formula, system, theory, remark, result
unsupported 8-cation-layer (110) slab cleaved from ferroelectric o-Hf0.5Zr0.5O2 (Pca21), "polar axis: c, ordering: alternate Hf and Zr planes, adsorbate loading per face: 4 H2O per 37 Å²", r2SCAN+rVV10, the same calculation in HSE06 missed its lab check; some molecules are loosely bound and turn easily; sensitive to the arrangement of H; the k-mesh can miss a band edge, average bulk-referenced IP of the two surfaces 6.79 eV
free-standing (110) slab of tetragonal (P42/nmc) HfO2 with 6 cation layers, "symmetry-constrained bare slab at +1.5% biaxial strain, indexed to a 3.6 × 3.6 × 5.2 Å cell", HSE06 on r2SCAN+rVV10 geometries, this method missed its lab check; keeps its phase only while its symmetry is held; the k-mesh can miss a band edge, average bulk-referenced IP of the two surfaces 8.85 eV
isolated slab with 6 metal-atom layers built from bulk antipolar Pbca ZrO2 in the (100) orientation, "10.1 × 5.3 × 5.1 Å cell setting, each surface with 1 × (2 N in place of 3 O) per 27 Å² cell", HSE06 on r2SCAN+rVV10 geometries, not checked against measurements; the k-mesh can miss a band edge, energy from the valence band maximum to the vacuum level (average of both surfaces) 5.75 eV; E_vac − E_CBM averaged over both faces 2.31 eV; calculated E_g (counting any surface states) 3.4 eV
substrate-free film of 12 cation layers cut parallel to (11-20) from a wurtzite-type AlN crystal (P63mc), zero adsorbate coverage, one-shot HSE06 on r2SCAN+rVV10 orbitals and geometries, this method missed its lab check; the k-mesh can miss a band edge, average bulk-referenced IP of the two surfaces 6.79 eV